Calculated properties

DFT-r2SCAN predicts that the (100) surface of VNi5 [Cmmm] (3.5 Å film) has a near-Fermi-level density of states (DOS, window half-width ≈ 0.2 eV) of 1.276 states/eV per atom.
HSEsol gives the (110) surface of Mg$_4$La$_2$PtAg [Amm2] (9.7 Å slab) a work function φ of 3.48 eV.